First-principles data

When C3 Hf4 N1 [Pm-3m] is calculated with PW91 (remark: doubtful: it includes the strain energy of another functional's geometry), the energy of mixing from HfC and HfN in the Fm-3m structure is -60.69 meV/atom.